Simulation summary

crystal & symmetry & system & functional & remark & result \\
\hline
La$_{4}$Ir$_{2}$Ag & R$\bar{3}$m & - & r2SCAN+rVV10 & - & nearest-neighbour La–Ir distance 2.85 Å; nearest-neighbour La–Ag distance 3.23 Å \\
Mn$_{3}$(AsO$_{4}$)$_{2}$ (manganese orthoarsenate) & P2$_{1}$/c & (10$\bar{4}$) face, terminated by a half layer of O over a half layer of O and O & r2SCAN+U & - & theoretical band gap energy at the crystal face 1.95 eV \\
HfZrO4 & Pc & Al on Hf's site next to Y on Hf's site, an ordered alloy & HSE06 & the host may rearrange around Al_Hf–Y_Hf(0) & binding energy for (Al$_{Hf}$-Y$_{Hf}$) (q = 0) formed from Al$_{Hf}$ (q = 0) + Y$_{Hf}$ (q = 0) (positive = bound) 1.34 eV \\
diamond-cubic carbon & - & La interstitial migration, triply positive & RPA+ on HSE06's orbitals & In r2SCAN, with 2 unpaired electrons, a form that isn't compact lies up to 1.6 eV below the one that the barrier counts from; In earlier runs, with structures that HSE06 relaxed itself, its barrier was 2.80 eV, so r2SCAN's may not suit this or the later methods; HSE06's own value at that k-point differs by 0.40 eV from that with the cell's usual sampling, so the defect's levels disperse or its state differs & 3D migration barrier 2.33 eV \\
(Sc$_{x}$Lu$_{1-x}$)$_{2}$O$_{3}$ (x = 0.25) & Ia$\bar{3}$ & randomly substituted solid solution & r²SCAN & - & average Sc–O bond length 2.15 Å; average Lu–O bond length 2.22 Å \\
Ba$_{5}$Fe$_{4}$S$_{11}$ & Pmn2$_{1}$ & (100) face, terminated by S over Ba and BaS, from the bulk band edges & r2SCAN+rVV10 & - & ionization potential (IP) 4.25 eV \\
Ca$_{4}$Ni$_{3}$C$_{5}$ & C2/m & isolated Mn impurity & r²SCAN & it replaces Ni; with a chemical potential of -0.28 eV for the replaced atom & solution energy referenced to the solute's elemental chemical potential 0.13 eV \\
B1 yttrium(III) nitride & - & point defect V$_{Y}$, at the allowed chemical potentials that minimize its formation energy & r2SCAN with HSE06 band edges & - & defect formation energy with E$_{F}$ halfway between the VBM and CBM 6.49 eV \\
Ta5N6 & P63/mcm & (10-10) surface, ending in half a plane of TaN2 over Ta2N2 & r²SCAN & - & workfunction 4.28 eV \\
monoclinic rubidium tantalate & C2/m & point defect Cl$_{O}$, Wyckoff 4i, x = 0.33, y = 0, z = 0.91, growth conditions giving the defect its lowest formation energy & r2SCAN with HSE06 band edges & - & defect formation energy with E$_{F}$ halfway between the VBM and CBM -0.02 eV \\
ordered Mg$_{0.75}$Hg$_{0.25}$S & Pmn2$_{1}$ & point defect S$_{i}$, at the allowed chemical potentials that minimize its formation energy & r2SCAN with HSE06 band edges & further charges may be stable & formation energy (charge -2, Fermi level at VBM) 6.93 eV \\
monoclinic zirconium(IV) oxide & - & point defect V$_{Zr}$ & HSE06 & v_Zr can rearrange into a lower defect & total magnetisation (charge state -4) 0 μB \\
RbBaTaS$_{4}$ & Pnma & (001) face, terminated by Ba over 2 S, from the bulk band edges & HSE06 & - & EA 1.96 eV \\
ordered Mg$_{0.5}$Cd$_{0.5}$Se & P3m1 & point defect Al$_{Mg}$ & HSE06 & - & (+1/0) thermodynamic transition level above the valence band edge 2.33 eV; (+1/0) thermodynamic transition level below the conduction band edge 0.04 eV \\
BaZnTe2O7 & Ama2 & S on O's site, site 8c at 0.01 0.14 0.69 & r2SCAN with HSE06 band edges & further charges may be stable & (+2/0) thermodynamic transition level above the valence band edge 1.41 eV; (+2/0) thermodynamic transition level below the conduction band edge 2.16 eV \\
wurtzite gallium mononitride & - & Li interstitial migration, singly positive & RPA+ on r2SCAN's orbitals & this method missed its lab check & ΔE$_{m}$ ([0 0 1] direction) 1.20 eV \\
BaAl$_{4}$O$_{7}$ & Pmn2$_{1}$ & (100) face, terminated by Al over 2 O, from the bulk band edges & r²SCAN & - & EA 2.06 eV \\
SrMo$_{x}$Fe$_{1-x}$O$_{3}$ (x = 0.75) & P4/mmm & randomly substituted solid solution & r2SCAN+U & - & volume 12.6 Å^3/atom \\
Ba$_{2}$Ir & C2/m & - & r2SCAN+rVV10 & - & smallest iridium–iridium separation d$_{min}$ 2.57 Å; nearest-neighbour Ba–Ir distance 3.00 Å \\
Rb$_{2}$In$_{2}$(Te$_{4}$O$_{10}$)(TeO$_{3}$)$_{2}$ & P$\bar{1}$ & point defect F$_{O}$, Wyckoff 2i, x = 0.27, y = 0.89, z = 0.15, growth conditions giving the defect its lowest formation energy & r2SCAN with HSE06 band edges & further charges may be stable & formation energy (charge +1, Fermi level at VBM) -1.70 eV; formation energy (charge 0, Fermi level at VBM) 1.42 eV; formation energy (charge -1, Fermi level at VBM) 4.53 eV \\
LiTaO3 & R3c & S migration by the interstitial mechanism, rhombohedral, charge -2 & HSE06 & In r2SCAN a form with the displaced host atom further from the guest, or the host further rearranged, lies up to 0.3 eV below the lowest compact form; The lowest form's or the saddle's largest moves, in the smaller cell and then in HSE06, add up to over 0.8 Å, so HSE06's value is less sure & barrier to migration in the [1 $\bar{1}$ $\bar{1}$] direction 0.60 eV \\
Ag2ScInO4 & P-3m1 & Sc vacancy & r2SCAN with HSE06 band edges & further charges may be stable & zero-phonon energy for electron capture at a centre of charge -2 0.85 eV; reorganization energy for electron capture by the q = -2 defect 0.62 eV; ⟨ħω⟩ (e⁻ capture, initial q = -2) 51 meV; Huang–Rhys factor (lower bound) for electron capture in the -2 charge state 12.2; classical electron capture barrier for charge state -2 0.02 eV \\
K$_{2}$LiAlH$_{6}$ & R$\bar{3}$m & point defect Li$_{Al}$, 3a site (0, 0, 0), in equilibrium with the host's decomposition products & r2SCAN with HSE06 band edges & further charges may be stable & formation energy (charge +1, Fermi level at VBM) 2.56 eV; formation energy (charge 0, Fermi level at VBM) 2.32 eV; formation energy (charge -2, Fermi level at VBM) 7.26 eV \\
β-trisilicon tetranitride & P6$_{3}$/m & point defect C$_{Si}$ & DD-RSH-CAM & - & zero-phonon line for hole capture in charge state -1 4.91 eV; reorganization energy for hole capture by the q = -1 defect 1.63 eV; mean phonon energy ħω for hole capture at q = -1 70 meV; S (Huang–Rhys, lower bound) for h⁺ capture at q = -1 23.3; crossing-point barrier for nonradiative multiphonon hole capture by the center in charge state -1 1.65 eV; PL band maximum ħω_max for radiative capture of a VBM hole in charge state -1 3.28 eV \\